[rev-vdW-DF2] substitutional Cu replacing one Ti atom at a depth of 2.2 Å beneath the TiN(100) surface (remark: this method missed its lab check on pure metals): E_sub (Cu replacing Ti, solid Cu and Ti as references) = 4.41 eV, E_seg (vs. equivalent site 4.2 Å deep, negative when this site is preferred) = -0.37 eV
[r2SCAN+rVV10] amorphous-phase ZnSnO3, reaction Sn-O + NH3 → Sn-NH2 + H-O of one molecule with one Sn-O bond, tin–oxygen bond of 2.06 Å taken as representative, attacked tin with 6 O neighbours, leaving oxygen bonded to 2 Zn and 2 Sn at 91°, 98° and 104° to the bond, with the molecule nearby before it reacts (remark: a learned potential made the glass; other bonds change too): distance between the attacked Sn and the leaving O = 2.06 Å, r(Sn_attacked–N_molecule) = 3.15 Å, distance between the attacking molecule's nitrogen and the transferring hydrogen = 1.01 Å, separation between the departing oxygen and the hydrogen being transferred = 2.03 Å
[transition-state theory on rev-vdW-DF2//r2SCAN+rVV10] (101)-oriented alpha-cristobalite SiO2 with a silanol number of 4.9 OH/nm2 (all single silanols), reaction O-Ti(OEt)3* + H → O-Ti(OEt)2* + EtOH (ligand's removal by a hydrogen atom; following O-H* + Ti(OEt)4 → O-Ti(OEt)3* + EtOH; the grafted Ti is bonded to one O of the surface), periodic cell with a 1.63 nm² cross section (remark: not checked against measurements): log10 of the number of barrier crossings per second per free site from the gas at 1 Torr and 100 °C = 3.7, log10 of the number of barrier crossings per second per free site from the gas at 1 Torr and 200 °C = 3.9, log10 of the number of barrier crossings per second per free site from the gas at 1 Torr and 300 °C = 4.0, log10 of the number of barrier crossings per second per free site from the gas at 1 Torr and 400 °C = 4.1
[optB88-vdW on rev-vdW-DF2 geometries] bare Ag(111) surface, ordered monolayer of the thiol C12H23F3S (R-SH → RS* + ½ H2, R = 12,12,12-trifluorododecyl), 4.63 × 10¹⁴ molecules/cm², 1 per cell (remark: this kind of calculation missed its lab check; without the metal adatoms that real thiolates bind; such changes were mostly too negative; noisy by about 0.05 eV): ΔWF upon coating = 0.63 eV
[r2SCAN] Co at the coincidence interface of Rh(111) with bcc Ta(110), one solute atom per 0.75 nm², matched at 6:5 surface cells, rotated by 19.5°, Ta strained by -0.4% and -2.4% (remark: not checked against measurements; an idealized interface, with no sites tried inside the Ta): segregation energy at the most stable site, relative to a substitutional site in bulk Rh (negative = favorable segregation) = -0.04 eV
[ωB97M-V//r2SCAN+rVV10] otherwise H-terminated 3C-SiC(001)-(2×1) surface, reaction H(g) + Cl* → HCl(g) (abstraction by a radical) at a surface Si atom, H on an adjacent Si, 1.52 nm² surface cell (remark: not checked against measurements): energy of adsorption before reaction, with negative values for bound states = 0.02 eV, net reaction energy including product desorption, from separated reactants to separated products = 0.07 eV, product-complex energy relative to the separated reactants (products adsorbed, not yet desorbed) = -0.05 eV, ΔE_des of the gaseous product = 0.12 eV
[LDA on r2SCAN+rVV10 geometries] ferroelectric o-phase (Pca21) HfO2 (001) layer between two grounded Hf-terminated HfN (111) contacts, monodomain film of 8 cation layers, rocksalt HfN electrodes strained to the film lattice, sharp interfaces, P relative to cubic fluorite (remark: the same calculation in HSE06 missed its lab check; the electrode is strained by up to 5.8%): electron Schottky barrier height with polarization pointing away from the interface = 0.85 eV, electron barrier Φ_e at the interface with positive bound polarization charge = 1.57 eV, hole barrier height for polarization directed away from the interface = 3.48 eV, hole Schottky barrier height with polarization pointing toward the interface = 2.77 eV
[HSE06 ΔSCF on r2SCAN+rVV10 geometries] hydroxylated α-Al2O3(0001) (15.3 bridging OH/nm²), Al atom (in C2H5Al; bonded to 2 C, and to 2 O of the surface) of the adsorbed product of the step O-AlMe2* + O → O-AlMe(CH2)* + OH (earlier: AlMe3 monomer binds at O-H and loses Me as CH4), surface coverage 0.73 nm⁻² (remark: not checked against measurements; the product may have lower forms): Al 2p3/2 BE shift from Al bound to 3 C in gas-phase TMA = -2.10 eV
[r2SCAN-D4/SMD//B3LYP-D4 with no outer waters] conversion of [NbO(C2O4)(OH)(H2O)2] to [NbO(C2HO4)(C2O4)(H2O)2] in water with uptake of C2H2O4 and release of H2O, ligand, in any protonation state: oxalate (remark: not checked against measurements, and ωB97M-V/SMD's mean absolute error on binding constants is 9.3 log units): logarithmic equilibrium constant log K at 25 °C = 0.5
[LDA] Mn-decorated (0001) Σ7 twist GB in HCP Ru, substitutional at Ru site, 2.26 solute atoms/nm²: moment on the Mn solute atom = 2.29 Bohr magnetons
[ωB97X-D3(BJ)] an intermediate of the gas-phase ligand exchange Ga(C2H5)3 + In(CH3)3 → Ga(C2H5)2(CH3) + In(C2H5)(CH3)2, singlet, with both the old and the new bonds, off the path: In–C distance (bond formed in the reaction) = 2.49 Å, Mayer bond order (MBO) of the In–C bond created during the reaction = 0.38
[DD-PBE0 on HSE06 geometries] wurtzite GaN in P63mc, Cd on Ga's site next to Sn on Ga's site, charge +1, spin 1/2, about Cs symmetry, nucleus: Ga with 4 N at 1.93 to 1.95 Å, 1.95 Å from the atom with the most spin, mean of 2 alike (remark: the isotropic part lacks core polarization): Fermi contact term for ⁶⁹Ga = -80.5 MHz, ⁶⁹Ga anisotropic hyperfine parameter b (A∥ = a + 2b) = 1.67 MHz
[HSE06] N_O + H near the interface of amorphous HfO2 on amorphous In2O3, at a depth of 0.6 Å in amorphous In2O3 from interface 1 (remark: one site in one model; the passivant doesn't stay bonded at the defect; its depth differs with its charge; this method missed its lab check): one third of the trace of the 14N hyperfine tensor A, atom with the most spin, charge state +1 = 30.1 MHz
[HSE06] In substituting for Al near the a-Al2O3/a-In3GaZn2O8 interface, within a-Al2O3, 0.3 Å beyond interface 1, first shell of 4 O (remark: one site in one model; the glass itself may hold the carrier; a charge may be bound only by the small cell; this method missed its lab check): unrelaxed trap level (+1 → 0, initial-state geometry) above the valence band top of amorphous In3GaZn2O8 = 2.41 eV, E_relax after vertical transition (+1 → 0) = 1.58 eV, 1D configuration coordinate offset ΔQ, charge states +1/0 = 4.0 amu^½ Å
[PBEsol on r2SCAN+rVV10 geometries] a free-standing (101) film of 8 cation layers cut from polar orthorhombic (Pca21) Hf0.5Zr0.5O2, polar axis c, Hf and Zr in alternate planes, with 3 NH3 taken up on each face per 37 Å² cell (remark: not checked against measurements; includes the effect of the field from its faces' net charge; it may have no barrier to the lower form; only metastable): surface excess energy per unit area relative to the parent crystal and gaseous NH3 at 0 K, averaged over both sides = 0.508 J/m^2, E_form from bulk monoclinic P21/c and free molecular NH3 at 0 K = 201.0 meV per cation
[DD-PBE0 on HSE06 geometries] anatase titania in No. 141, Ni on the Ti site, charge +1, spin 1/2, about Cs symmetry, nucleus: Ti with 6 O at 1.81 to 2.17 Å, 2.17 Å from the atom with the most spin (remark: not checked against measurements; a lower, rearranged state exists): quadrupole coupling constant eQV_zz/h for titanium-47 = 31.0 MHz
[RPBE//rev-vdW-DF2] dissociation of adsorbed SiIN(CH3)2 into adsorbed SiN(CH3)2 and I on Mo/Si-terminated tetragonal MoSi2(110) (remark: not checked against measurements; an adsorbate has partly split): ΔE_rxn (species adsorbed separately) = -0.16 eV
[r2SCAN+rVV10//rev-vdW-DF2] an adlayer of MeCp on Si-terminated HfSi(210) (axes b < c < a), 2.14 nm² cell (remark: not checked against measurements): adlayer formation energy per adsorbate at 0.5/nm², with gaseous CH4 and H2 as reference states = 5.64 eV, adlayer formation energy per adsorbate at 0.9/nm², with gaseous CH4 and H2 as reference states = 5.63 eV, adlayer formation energy per adsorbate at 1.4/nm², with gaseous CH4 and H2 as reference states = 5.64 eV, adlayer formation energy per adsorbate at 1.9/nm², with gaseous CH4 and H2 as reference states = 5.65 eV, adlayer formation energy per adsorbate at 2.3/nm², with gaseous CH4 and H2 as reference states = 5.81 eV, adlayer formation energy per adsorbate at 2.8/nm², with gaseous CH4 and H2 as reference states = 5.98 eV
[HSE06] m-hafnium dioxide, interstitial H atom neighboring Nb on the Hf site, M_tot = 0 μ_B at q = 0, M_tot = 1 μ_B at q = -1: mass-weighted lattice relaxation ΔQ between the 0 and -1 charge states = 1.75 amu^½ Å, largest single-atom relaxation between charge states 0 and -1 = 0.18 Å
[r2SCAN+rVV10//rev-vdW-DF2] reaction EtCpH* → (EtCp)* + H* on Si-terminated NiSi2(111) precovered with 13.0 Si per nm², 1.15 nm² cell, EtCpH: 1-ethylcyclopentadiene (remark: not checked against measurements; the surface itself rearranges; the layer rearranges into a higher form than its reference, and a lower one may exist): ΔE_rxn (species adsorbed separately) = 0.14 eV
[binary-encounter-Bethe (BEB) theory on G0W0 levels//ωB97X-D3(BJ)] gaseous MoF5, name: molybdenum pentafluoride (remark: not checked against measurements): total electron ionization cross section at 100 eV = 9.87 Å², total electron ionization cross section at 200 eV = 9.18 Å², total electron ionization cross section at 500 eV = 6.13 Å², total electron ionization cross section at 1000 eV = 3.92 Å²
[r2SCAN with HSE06 band edges] Ga3AlP4 in P-43m, Li on Ga's site, an ordered alloy: (-/2-) level relative to the valence band maximum = 0.75 eV, (-/2-) level's depth below the conduction band minimum = 1.53 eV
[r2SCAN] low-density amorphous InGaZnO4 (5.24 g/cm³), O atom (neighbours Zn at 2.06 Å (which has 4 O), In at 2.16 Å (5 O), In at 2.21 Å (3 O), In at 2.22 Å (5 O); 3.08 Å from the defect) at an O vacancy holding one H (charge 0; as H on metal; the missing O was bonded to 2 In and 1 Ga; nearest metals Ga at 1.9 Å, In at 2.3 Å, In at 2.4 Å, In at 2.9 Å and Ga at 3.2 Å) (remark: a learned potential made the glass; this form is never the stable one in HSE06): spin-up minus spin-down s-electron count in the atomic PAW sphere = 0.014 electrons, p-projected spin density integrated over the atomic PAW sphere = 0.072 electrons
[PBEsol] hydroxyl-terminated bixbyite Y2O3(111) with 3.1 bridging OH groups per square nanometer, band of the O-H stretch of OH bonded to three Y (one mode per cell) at the reacting site after the step O-H* + MoO2Cl2 → O-MoO2Cl* + HCl, lateral cell size 1.9 nm² (remark: the product may have lower forms): mean bond length ⟨r⟩ of the stretching bonds = 0.971 Å
[HSE06+D3(BJ)] interstitial hydrogen close to the interface of a-HfO2 on 1L WSe2, 0.3 Å into the monolayer WSe2 from interface 2, bonded to 1 O at charge +1, bonded to 1 Se at charge -1, Fermi level at the VBM of monolayer WSe2, against H2 molecules (remark: one site in one model; includes a wider rearrangement of the stack; the defect moves or rebonds away from this site; its depth differs with its charge; not checked against measurements): ΔH_f (q = +1) = -1.75 eV
[r2SCAN+rVV10] Na-alloyed KTaO3 perovskite with 1 Na on the K sublattice per 8 formula units, stress-free, space group Pm-3m (remark: not checked against measurements): Δr_max(O) from the ideal site = 0.02 Å
[r2SCAN] added fluorine atom in amorphous Ti47N33O20, one supercell, highest-energy transition state of the easiest percolating path, with Ti atoms at 1.93, 1.98 and 2.41 Å, ZPE not included (remark: not checked against measurements; for H in metallic glasses such barriers are mostly above the measured ones; a learned potential made the glass): permeation activation energy E_P per atom with respect to F2 gas = -2.41 eV
[r2SCAN with semicore states] amorphous In-Ga mixed oxide with a molar In-to-Ga ratio of 1:1, O atom (bonded to 1 In and 2 Ga at 1.85 to 2.08 Å), quenched sample no. 6, free of defects (remark: such values missed their lab check; a learned potential made the glass): ¹⁷O NMR quadrupolar coupling parameter C_Q = 4.97 MHz
[transition-state theory on HSE06-D3(BJ)//r2SCAN+rVV10] otherwise clean GaN(10-10) with one Mg atom in the nearest like top site that isn't bonded to the site, reaction H* + H* → H2(g) (recombinative desorption) at two bonded surface atoms (Ga-H and N-H), 1.32 nm² slab cell (remark: r2SCAN+rVV10 missed its lab check on barriers): decadic logarithm of the kinetic constant for passing over the barrier, k in s⁻¹, at 700 °C = 1.8, decadic logarithm of the kinetic constant for passing over the barrier, k in s⁻¹, at 900 °C = 3.8, decadic logarithm of the kinetic constant for passing over the barrier, k in s⁻¹, at 1100 °C = 5.2
[HSE06] diamond cubic Si in Fd-3m, Au on Si's site next to Ge on Si's site, net spin 2 μB at charge +1 and 3 μB at charge 0 (remark: the spin is unsure; such values missed their lab check): relaxation energy in charge state +1, from the equilibrium geometry of charge state 0 = 0.10 eV, Huang–Rhys factor on the q = +1 potential energy surface, starting from the q = 0 structure = 5.0, 1D effective phonon energy ħΩ, charge +1, +1/0 CCD = 20 meV, relaxation energy in charge state 0, from the equilibrium geometry of charge state +1 = 0.10 eV, Huang–Rhys factor on the q = 0 potential energy surface, starting from the q = +1 structure = 4.9, 1D effective phonon energy ħΩ, charge 0, +1/0 CCD = 20 meV
[binary-encounter-Bethe (BEB) theory on G0W0 levels//ωB97X-D3(BJ)] gaseous BMe2(SiMe3), name: dimethyl(trimethylsilyl)borane (remark: not checked against measurements): total electron ionization cross section at 70 eV = 22.3 Å², total electron ionization cross section at 100 eV = 21.2 Å², total electron ionization cross section at 200 eV = 16.3 Å², total electron ionization cross section at 500 eV = 9.33 Å², total electron ionization cross section at 1000 eV = 5.60 Å²
[HSE06] hafnon (hafnium orthosilicate), Mn on the Si site (remark: this method missed its lab check): lowest stable charge state = -2 e